First-principles data

At the r2SCAN+SOC level, monoclinic Sn2Cu intermetallic (C2/c) shows a DOS near EF (about ±0.2 eV) of 0.402 states/eV per atom.

At the PBEsol level, trigonal silver lithium cadmium oxide AgLiCdO2 (P3m1) shows a DOS near EF (about ±0.2 eV) of 0.472 states/eV per atom.

According to rMS-RPBEl, tetragonal calcium copper gallium silicide CaCu2GaSi (I4mm) has a DOS near EF (about ±0.2 eV) of 0.392 states/eV per atom.

At the HSE06 level, HfZr2CN2 (Imm2) shows a DOS near EF (about ±0.2 eV) of 0.225 states/eV per atom.

At the r²SCAN level, trigonal Ga3BP3Sb (P3m1) shows a DOS near EF (about ±0.2 eV) of 0.135 states/eV per atom.

According to r2SCAN-L, tetragonal magnesium lanthanum iridium germanide MgLaIrGe2 (I-4m2) has a DOS near EF (about ±0.2 eV) of 0.450 states/eV per atom.

According to HSE06, trigonal ordered Sn0.5Ge0.5Pb3 (P3m1) has a DOS near EF (about ±0.2 eV) of 0.216 states/eV per atom, a polycrystalline shear modulus in the Voigt-Reuss-Hill approximation of 13.71 GPa, an E_VRH of 36.13 GPa, a c11 of 51.58 GPa, a c12 of 24.30 GPa and a c13 of 22.55 GPa.

At the PBEsol level, orthorhombic barium copper sulfide Ba2Cu3S5 (Cmmm) (biaxial ε∥ = +2%, (001) plane) shows a DOS near EF (about ±0.2 eV) of 0.372 states/eV per atom, a strain-induced change in total energy of 9.849 meV atom⁻¹ and a mean in-plane stress σ∥ (positive = tensile) of 3.319 GPa.

At the LDA level, tetragonal Ti2MoAl intermetallic (P4_2/mmc) shows a DOS near EF (about ±0.2 eV) of 1.370 states/eV per atom.

According to r2SCAN+SOC, monoclinic AuGeAs2 (C2/m) (biaxial ε∥ = +1%, (100) plane) has a DOS near EF (about ±0.2 eV) of 0.301 states/eV per atom, a mean magnitude of the group velocity on the Fermi surface of 9.083 10⁵ m/s, a strain-induced change in total energy of 1.974 meV atom⁻¹ and a mean in-plane stress σ∥ (positive = tensile) of 1.520 GPa.

According to HISS+SOC, hexagonal strontium silicide SrSi2 (P6_3mc) has a DOS near EF (about ±0.2 eV) of 0.088 states/eV per atom.

At the HSE03 level, hexagonal Sn3Cu2In intermetallic (P-6m2) shows a DOS near EF (about ±0.2 eV) of 0.419 states/eV per atom.

According to SCAN+rVV10, hexagonal Pt2Cu3Al3 intermetallic (P-62m) (using the Ni2Cu3Al3 cell parameters) has a DOS near EF (about ±0.2 eV) of 0.232 states/eV per atom.

At the HISS+SOC level, PdPtB2 (I-4m2) (at 4.5 GPa) shows a DOS near EF (about ±0.2 eV) of 0.104 states/eV per atom.

According to optB88-vdW, Cu3Au-type Ni3Mn (biaxial ε∥ = -1.6%, (001) plane) has a DOS near EF (about ±0.2 eV) of 1.110 states/eV per atom, a mean magnitude of the group velocity on the Fermi surface of 2.402 10⁵ m/s, a spin polarization near the Fermi level of 6.59 %, a largest single-site spin moment (m_max) of 3.128 μB, a strain-induced change in total energy of 4.478 meV atom⁻¹ and a mean in-plane stress σ∥ (positive = tensile) of -4.213 GPa. As measured, unstrained Ni3Mn (Pm-3m) has an ordered moment of 3.2 μB (for Mn, ordered alloy).

According to PBEsol, orthorhombic PdO2F (C222_1) has a DOS near EF (about ±0.2 eV) of 0.484 states/eV per atom.

According to PBEsol, orthorhombic ordered Mg0.6Zn0.2Cd0.2 (Imm2) (under an applied pressure of 0.5 GPa) has a DOS near EF (about ±0.2 eV) of 0.306 states/eV per atom.

According to r²SCAN, rhombohedral calcium iridium germanide CaIrGe2 (R-3m) (using the SrIrGe2 cell parameters) has a DOS near EF (about ±0.2 eV) of 0.583 states/eV per atom and a mean magnitude of the group velocity on the Fermi surface of 4.235 10⁵ m/s.

According to SCAN, hexagonal iron boride FeB (P-6m2) has a DOS near EF (about ±0.2 eV) of 0.394 states/eV per atom and a mean magnitude of the group velocity on the Fermi surface of 4.019 10⁵ m/s.

According to vdW-DF3-opt1, tetragonal ordered Ti0.5Zr0.5SnP (P4mm) has a DOS near EF (about ±0.2 eV) of 0.511 states/eV per atom.

According to r²SCAN, V2NbFe (Fm-3m) has a DOS near EF (about ±0.2 eV) of 0.674 states/eV per atom and a mean magnitude of the group velocity on the Fermi surface of 4.064 10⁵ m/s.

At the LDA (VWN) level, AgCuSn4 (P4/mmm) shows a DOS near EF (about ±0.2 eV) of 0.467 states/eV per atom.

According to mTASK, tetragonal TiPt6Pd intermetallic (P4/mmm) (biaxial ε∥ = -2%, (001) plane) has a DOS near EF (about ±0.2 eV) of 0.766 states/eV per atom.

At the HSE12 level, tetragonal Cd3Pt4Ag intermetallic (I4/mmm) shows a DOS near EF (about ±0.2 eV) of 0.229 states/eV per atom.